electron-impact dissociative attachment of C$_{2}$F$_{5}$ gas forming C$_{2}$F$_{4}$ and F⁻, parent molecule: pentafluoroethyl radical by PBE0-D3(BJ)//ωB97X-D3(BJ) (remark: not checked against measurements) → 0 K thermochemical limit for the reaction -0.07 eV
electron-attachment-induced fragmentation of vapor-phase RuF(CO)$_{4}$ into Ru(CO)$_{4}$⁻ and neutral F by ωB97M-V//ωB97X-D3(BJ) (remark: not checked against measurements; far from the other functionals) → 0 K thermochemical limit for the reaction 1.89 eV
the gas-phase dissociative ionization e⁻ + BCl3(NHMe2) → BCl2(NHMe2) + Cl⁺ + 2 e⁻ by ωB97M-V//ωB97X-D3(BJ) (remark: not checked against measurements) → 0 K thermochemical limit for the reaction 18.07 eV
the gas-phase dissociative ionization e⁻ + NbF5(AsH3) → NbF4(AsH3) + F⁺ + 2 e⁻ by r2SCAN-D4//ωB97X-D3(BJ) (remark: not checked against measurements) → 0 K thermochemical limit for the reaction 23.08 eV
gas-phase ion-pair formation e⁻ + CuCp(CNMe) → Cu(CNMe)⁺ + Cp⁻ + e⁻, CNMe: methyl isocyanide by ωB97M-V//ωB97X-D3(BJ) (remark: not checked against measurements) → 0 K thermochemical limit for the reaction 7.29 eV
gas-phase EI fragmentation pathway InCl(OH$_{2}$) + e⁻ → In(OH$_{2}$) + Cl⁺ + 2e⁻ by r2SCAN-D4//ωB97X-D3(BJ) (remark: not checked against measurements) → 0 K thermochemical limit for the reaction 17.69 eV
the gas-phase dissociative ionization e⁻ + MoCl3(NEtMe) → MoCl2(NEtMe) + Cl⁺ + 2 e⁻ by r2SCAN-D4//ωB97X-D3(BJ) (remark: not checked against measurements) → 0 K thermochemical limit for the reaction 16.65 eV
gas-phase dissociative ionization e⁻ + LaHEt2 → LaEt2 + H⁺ + 2 e⁻ by ωB97M-V//ωB97X-D3(BJ) (remark: not checked against measurements) → 0 K thermochemical limit for the reaction 16.57 eV
SnH$_{3}$⁺ formation from gas-phase SnH$_{3}$F (e⁻ + SnH$_{3}$F → SnH$_{3}$⁺ + F + 2e⁻) by CCSD(T)//ωB97X-D3(BJ) (remark: not checked against measurements) → 0 K thermochemical limit for the reaction 12.67 eV
gas-phase dissociative ionization e⁻ + GaCl(OiPr) → Ga(OiPr)⁺ + Cl + 2 e⁻ by r2SCAN-D4//ωB97X-D3(BJ) (remark: not checked against measurements) → 0 K thermochemical limit for the reaction 11.01 eV
the gas-phase ion-pair formation e⁻ + Nb(NtBu)F2 → NbF2⁻ + NtBu⁺ (rearranged) + e⁻ by ωB97M-V//ωB97X-D3(BJ) (remark: not checked against measurements) → 0 K thermochemical limit for the reaction 9.98 eV
gas-phase ion-pair formation e⁻ + W(iPr)F5 → WF5⁻ + iPr⁺ + e⁻ by B2GP-PLYP-D3(BJ)//ωB97X-D3(BJ) (remark: not checked against measurements) → 0 K thermochemical limit for the reaction 7.00 eV
the gas-phase dissociative electron attachment e⁻ + HfCpF3 → HfCpF2⁻ + F by PBE0-D3(BJ)//ωB97X-D3(BJ) (remark: not checked against measurements) → 0 K thermochemical limit for the reaction 6.14 eV
the gas-phase dissociative electron attachment e⁻ + In(NMe2)2 → In(NMe2) + NMe2⁻ by CCSD(T)//ωB97X-D3(BJ) (remark: not checked against measurements) → 0 K thermochemical limit for the reaction 0.13 eV
the gas-phase ion-pair formation e⁻ + RhCp(C2H4)(CO) → Rh(C2H4)(CO)⁺ + Cp⁻ + e⁻ by B2GP-PLYP-D3(BJ)//ωB97X-D3(BJ) (remark: not checked against measurements; a ground state's spin is unsure) → 0 K thermochemical limit for the reaction 9.45 eV
the gas-phase dissociative electron attachment e⁻ + TaH2Cl → TaHCl + H⁻ by PBE0-D3(BJ)//ωB97X-D3(BJ) (remark: not checked against measurements; a ground state's spin is unsure) → 0 K thermochemical limit for the reaction 2.54 eV
gas-phase dissociative ionization e⁻ + Si(NHtBu)2 → Si(NHtBu)⁺ + NHtBu + 2 e⁻ by r2SCAN-D4//ωB97X-D3(BJ) (remark: not checked against measurements) → 0 K thermochemical limit for the reaction 10.08 eV
electron-attachment-induced fragmentation of vapor-phase V(CF$_{3}$)Cl$_{3}$ into V(CF$_{3}$)Cl$_{2}$⁻ and neutral Cl by r2SCAN-D4//ωB97X-D3(BJ) (remark: not checked against measurements) → 0 K thermochemical limit for the reaction 0.85 eV
the gas-phase dissociative electron attachment e⁻ + MnOBr2 → MnOBr + Br⁻ by B2GP-PLYP-D3(BJ)//ωB97X-D3(BJ) (remark: not checked against measurements; spin-contaminated) → 0 K thermochemical limit for the reaction -1.47 eV
electron-attachment-induced fragmentation of vapor-phase CH$_{2}$ClBr into CH$_{2}$Cl⁻ and neutral Br by B2GP-PLYP-D3(BJ)//ωB97X-D3(BJ) (remark: not checked against measurements) → 0 K thermochemical limit for the reaction 2.08 eV
gas-phase ion-pair formation e⁻ + Mo(dmae) → Mo⁻ + dmae⁺ (rearranged) + e⁻, dmae: 2-dimethylaminoethoxo by ωB97M-V//ωB97X-D3(BJ) (remark: not checked against measurements) → 0 K thermochemical limit for the reaction 7.52 eV
gas-phase dissociative electron attachment e⁻ + IrCp(cod) → Ir(cod)⁻ + Cp, cod: 1,5-cyclooctadiene by B2GP-PLYP-D3(BJ)//ωB97X-D3(BJ) (remark: not checked against measurements) → 0 K thermochemical limit for the reaction 4.79 eV
gas-phase dissociative electron attachment e⁻ + AlCl2(OPh) → AlCl2⁻ + OPh by ωB97M-V//ωB97X-D3(BJ) (remark: not checked against measurements) → 0 K thermochemical limit for the reaction 1.71 eV
electron-attachment-induced fragmentation of vapor-phase ClO$_{2}$ into ClO⁻ and neutral O by PBE0-D3(BJ)//ωB97X-D3(BJ) (remark: not checked against measurements) → 0 K thermochemical limit for the reaction 0.50 eV
gas-phase dissociative electron attachment e⁻ + ZnMe(NEtMe) → ZnMe + NEtMe⁻ by B2GP-PLYP-D3(BJ)//ωB97X-D3(BJ) (remark: not checked against measurements) → 0 K thermochemical limit for the reaction 2.45 eV
the gas-phase dissociative electron attachment e⁻ + Hdmamp → dmamp + H⁻, parent molecule: 1-dimethylamino-2-methyl-2-propanol, dmamp: 1-dimethylamino-2-methyl-2-propoxyl radical by r2SCAN-D4//ωB97X-D3(BJ) (remark: not checked against measurements) → 0 K thermochemical limit for the reaction 3.37 eV
the gas-phase ion-pair formation e⁻ + [AlBr3]2 → AlBr3⁺ + AlBr3⁻ + e⁻ by ωB97M-V//ωB97X-D3(BJ) (remark: not checked against measurements) → 0 K thermochemical limit for the reaction 10.22 eV
the gas-phase ion-pair formation e⁻ + GeH2Et2 → GeHEt2⁺ + H⁻ + e⁻ by B2GP-PLYP-D3(BJ)//ωB97X-D3(BJ) (remark: not checked against measurements) → 0 K thermochemical limit for the reaction 9.54 eV
the gas-phase dissociative electron attachment e⁻ + CHI → CI⁻ + H by PBE0-D3(BJ)//ωB97X-D3(BJ) (remark: not checked against measurements; a ground state's spin is unsure) → 0 K thermochemical limit for the reaction 1.54 eV
electron-impact dissociative attachment of SnFI$_{2}$ gas forming SnFI and I⁻ by PBE0-D3(BJ)//ωB97X-D3(BJ) (remark: not checked against measurements) → 0 K thermochemical limit for the reaction -2.01 eV
the gas-phase ion-pair formation e⁻ + AlH(NEtMe) → AlH⁻ + NEtMe⁺ (rearranged) + e⁻ by PBE0-D3(BJ)//ωB97X-D3(BJ) (remark: not checked against measurements) → 0 K thermochemical limit for the reaction 7.44 eV
gas-phase ion-pair formation e⁻ + Ni(EtCp)F → Ni(EtCp)⁺ + F⁻ + e⁻ by B2GP-PLYP-D3(BJ)//ωB97X-D3(BJ) (remark: not checked against measurements; a ground state's spin is unsure) → 0 K thermochemical limit for the reaction 8.52 eV